DFT results

When Ca2Pd3Ge2 (C2/m) is calculated with DFT (r2SCAN), the mean atomic volume is 19.6 A^3/atom. When LiYPaS4 (Imma) is calculated with r2SCAN+rVV10, the E_f is -1.98 eV atom⁻¹. When ScGa6Al (P4/mmm) is calculated with DFT (r2SCAN), the ρλ figure of merit along the worst transport axis is 10.5 ×10⁻¹⁶ Ω m². When YbCN2 (Pnma) is calculated with r2SCAN shifted to the HSE06 gap with spin–orbit coupling, the refractive index n (λ → ∞) is 2.46, the high-frequency dielectric constant is 6.07, the refractive index n (λ = 589 nm) is 3.24, the double refraction at long wavelengths is 0.429, the birefringence at 589 nm is 0.525 and the absorption threshold for vertical transitions at α = 1 μm⁻¹ is 2.14 eV. When C18H20Br2N4O6 (P-1) is calculated with r2SCAN+rVV10, the mean atomic volume is 9.9 A^3/atom. When La2ScPd3Ga4 (P-4m2) is calculated with DFT (r2SCAN), the B0 is 94 GPa. We ran DFT (r2SCAN) on NaMgAlH6 (P4_2nm) and found that its mean atomic volume is 10.1 A^3/atom. When BaAu (Pnma) is calculated with DFT (r2SCAN), the Bader partial charge averaged over Ba sites is 1.20 e and the Bader partial charge averaged over Au sites is -1.20 e.